First-principles data

[r²SCAN with spin–orbit coupling] Au2ThP2 in P-3m1: spin splitting ΔEVB = 0.00 meV, valence-band spin-splitting coefficient α = 0.00 eV Å, conduction-band spin splitting = 0.00 meV, spin-splitting coefficient α for conduction electrons = 0.00 eV Å
[r²SCAN shifted to the HSE06 gap] Li2CaZrS4 in P2/m: RI at 589 nm (vibration direction 49° from a) = 2.52, RI at 589 nm (29° from the c axis) = 2.78, nb(589 nm) = 2.79
[DFT (r2SCAN)] Hf3VMn8 in Cm: mean Bader effective charge QB of Hf = 1.21 e, mean Bader effective charge QB of V = 0.59 e, mean Bader effective charge QB of Mn = -0.53 e
[DFT (r2SCAN)] SnF3 in P4_2/mcm: energy offset between the first and second valence bands = 0.51 eV
[DFT (r2SCAN)] Zr4IrPt in P4/mcc: single-crystal elastic constant C11 = 196 GPa, single-crystal elastic constant C12 = 162 GPa, single-crystal elastic constant C13 = 88.8 GPa, single-crystal elastic constant C33 = 217 GPa, single-crystal elastic constant C44 = 32.4 GPa, single-crystal elastic constant C66 = 22.4 GPa
[DFT (r2SCAN)] AgPd3Sb in P2_1/m: single-crystal elastic constant C11 = 134 GPa, single-crystal elastic constant C12 = 123 GPa, single-crystal elastic constant C13 = 117 GPa, single-crystal elastic constant C22 = 217 GPa, single-crystal elastic constant C23 = 111 GPa, single-crystal elastic constant C33 = 211 GPa
[DFT (r2SCAN)] PaPu2Zn6 in R-3m: density of states at the Fermi level with spin-orbit coupling = 0.49 per eV per atom
[r²SCAN+U] NpNaCl5 in C2/c: mean Bader effective charge QB of Na = 0.90 e, mean Bader effective charge QB of Np = 2.37 e, mean Bader effective charge QB of Cl = -0.65 e
[DFT (r2SCAN)] Mg11LaLi in C2/m: mean Bader effective charge QB of Li = 0.83 e, mean Bader effective charge QB of La = 1.09 e
[DFT (r2SCAN)] HfAu4Zn3 in P4/mmm: bulk modulus B = 136 GPa
[DFT (r2SCAN)] CoAsS in P2_13: occupation n_3d per Co atom = 7.9, DOS-weighted average of E − E_VBM over occupied Co 3d states = -1.41 eV, occupation n_4s per As atom = 1.7, DOS-weighted average of E − E_VBM over occupied As 4s states = -10.48 eV, occupation n_4p per As atom = 3.3, DOS-weighted average of E − E_VBM over occupied As 4p states = -3.33 eV
[DFT (r2SCAN)] CsGd(NH2)4 in Cc: electron effective mass in a direction tilted 21 degrees from the perpendicular to the ab plane = 0.50 m₀, electron mass transverse to that direction = 0.48 m₀
[DFT (r2SCAN)] BaSrPuO6 in P312: bandgap (r2SCAN, SOC not included) = 0.66 eV
[r²SCAN+rVV10] BaKI2Br in Cmcm: electron DOS effective mass = 0.82 m₀, effective conduction band density of states (300 K) = 1.8e+19 cm^-3, CB1–CB2 separation = 0.11 eV, hole effective mass mh* = 2.5 m₀, hole density-of-states effective mass = 2.1 m₀, effective density of states in the valence band at room temperature = 7.8e+19 cm^-3
[DFT (r2SCAN)] Ba7Ta3O15 in P1: m*h,a = 5.5 m₀, hole mass 22° off [01−1] = 26 m₀, hole mass 22° off [1−1−1] = 48 m₀
[DFT (r2SCAN)] Ni18Bi3AsS16 in I4/mmm: absorption cross section per particle volume (C_abs/V) for a small sphere immersed in water, 400 to 700 nm = 19 μm²/μm³, absorption cross section per particle volume (C_abs/V) for a small sphere immersed in water, 700 to 1350 nm = 5.4 μm²/μm³